Crystal & Space group & Case & Functional & Remark & Result \\
\hline
BaTiSe3 & I4/mcm & on the lattice of BaZrSe3 & r²SCAN & - & ⟨d$_{NN}$⟩ 2.789 Å; average distance from the Ti site to its 6 nearest neighbors 2.641 Å \\
Nb$_{3}$WSi$_{2}$C$_{6}$ & P3m1 & under +1.5% shear between [11$\bar{2}$0] and [0001] & r²SCAN & - & ⟨d$_{NN}$⟩ 1.985 Å; minimum first-shell distance around C 1.891 Å; longest C bond length in the first coordination shell 2.117 Å \\
Cr2AgSe4 & Fd-3m & spins up-up-down-down & PBEsol & - & ⟨d$_{NN}$⟩ 2.498 Å \\
TeO$_{3}$ & R$\bar{3}$c & under +6.75% shear between [1$\bar{1}$00] and [11$\bar{2}$0] & HSE06 & - & ⟨d$_{NN}$⟩ 1.897 Å; minimum first-shell distance around O 1.881 Å; longest O bond length in the first coordination shell 1.932 Å \\
FeV$_{2}$InN & P4/mmm & constrained to the FeCo$_{2}$InN lattice & PBEsol & - & ⟨d$_{NN}$⟩ 2.057 Å; average distance from the V site to its 2 nearest neighbors 1.899 Å \\
IrCu$_{7}$ & P4/mmm & under +5.4% shear between [100] and [001] & r²SCAN & - & ⟨d$_{NN}$⟩ 2.470 Å; minimum first-shell distance around Ir 2.532 Å; longest Ir bond length in the first coordination shell 2.653 Å \\
Be2Sn2P3Sb & C2 & on the lattice of Be2Sn2P3As & r²SCAN & - & ⟨d$_{NN}$⟩ 2.262 Å; average distance from the Sb site to its 2 nearest neighbors 2.382 Å \\
Cu$_{8}$Sn$_{3}$ & C2/m & constrained to the Ag$_{8}$Sn$_{3}$ lattice & PBEsol & - & ⟨d$_{NN}$⟩ 2.519 Å; average distance from the Cu site to its 12 nearest neighbors 2.878 Å \\
CrCd3Te4 & P-43m & on the lattice of CrCu3Te4 & PBEsol & - & ⟨d$_{NN}$⟩ 2.715 Å; average distance from the Cd site to its 4 nearest neighbors 2.688 Å \\
Hf$_{2}$MoSi$_{2}$ & C2/m & constrained to the Hf$_{2}$FeSi$_{2}$ lattice & PBEsol & - & ⟨d$_{NN}$⟩ 2.444 Å; average distance from the Mo site to its 4 nearest neighbors 2.371 Å \\
Pb$_{4}$SnTe$_{5}$ & Imm2 & constrained to the Cd$_{4}$SnTe$_{5}$ lattice & r²SCAN & - & ⟨d$_{NN}$⟩ 3.029 Å; average distance from the Pb site to its 4 nearest neighbors 3.157 Å \\
TiCr$_{2}$NbO$_{8}$ & C222 & constrained to the TiV$_{2}$NbO$_{8}$ lattice & r²SCAN & - & ⟨d$_{NN}$⟩ 1.934 Å; average distance from the Cr site to its 6 nearest neighbors 1.958 Å \\
Fe2Te & Cmcm & on the lattice of Ni2Te & rVV10 & doubtful & ⟨d$_{NN}$⟩ 2.433 Å; average distance from the Fe site to its 10 nearest neighbors 2.508 Å \\
Ge$_{2}$H$_{2}$Cl$_{4}$ & P2$_{1}$/c & constrained to the Si$_{2}$H$_{2}$Cl$_{4}$ lattice & r²SCAN+D3(BJ) & - & ⟨d$_{NN}$⟩ 1.833 Å; first-shell ⟨d⟩ at the Ge site 1.516 Å \\
TaNbSi2P2 & Pm & on the lattice of TaNbAs2P2 & PBEsol & doubtful: a control may not isolate what it is meant to, or may not be quite as described & ⟨d$_{NN}$⟩ 2.530 Å; first-shell ⟨d⟩ at the Si site 2.947 Å \\
ScZrP$_{2}$ & R$\bar{3}$m & +2.4% [0001] uniaxial strain, lateral dimensions fixed & r²SCAN & - & ⟨d$_{NN}$⟩ 2.672 Å; minimum first-shell distance around P 2.671 Å; longest P bond length in the first coordination shell 2.672 Å \\
ordered Sn$_{0.25}$Ge$_{0.75}$S & R$\bar{3}$m & constrained to the SnGe$_{3}$Se$_{4}$ lattice & PBEsol & - & ⟨d$_{NN}$⟩ 2.812 Å; average distance from the S site to its 6 nearest neighbors 2.831 Å \\
MoBr4 & C2/m & +1.6% uniaxial strain along [001], other dimensions held & r²SCAN+rVV10 & - & ⟨d$_{NN}$⟩ 2.507 Å; minimum first-shell distance around Br 2.460 Å; longest Br bond length in the first coordination shell 2.654 Å \\
δ-Al$_{3}$Ni$_{2}$ & - & under +0.75% shear between [1$\bar{1}$00] and [0001] & r²SCAN & - & ⟨d$_{NN}$⟩ 2.418 Å; minimum first-shell distance around Ni 2.416 Å; longest Ni bond length in the first coordination shell 2.717 Å \\
PbSiCSn & Pmm2 & constrained to the GeSiCSn lattice & r²SCAN & - & ⟨d$_{NN}$⟩ 2.208 Å; average distance from the Pb site to its 4 nearest neighbors 2.514 Å \\
L12 TaCo$_{3}$ & - & under +1.5% shear between [001] and [110] & r²SCAN & - & ⟨d$_{NN}$⟩ 2.534 Å; minimum first-shell distance around Ta 2.534 Å; longest Ta bond length in the first coordination shell 2.561 Å \\
CaLa2CoBi & Imma & +1% biaxial strain in the (001) plane, other dimensions held & r²SCAN & - & ⟨d$_{NN}$⟩ 2.844 Å; minimum first-shell distance around Bi 3.734 Å; longest Bi bond length in the first coordination shell 3.806 Å \\
Rh$_{2}$Pt$_{3}$Cu$_{2}$ & R3m & constrained to the Co$_{2}$Pt$_{3}$Cu$_{2}$ lattice & PBEsol & - & ⟨d$_{NN}$⟩ 2.555 Å; average distance from the Rh site to its 12 nearest neighbors 2.650 Å \\
CS14 & R-3m & +3% biaxial strain in the (0001) plane, other dimensions held & HSE06+D3 & - & ⟨d$_{NN}$⟩ 1.940 Å; minimum first-shell distance around C 1.542 Å; longest C bond length in the first coordination shell 1.542 Å \\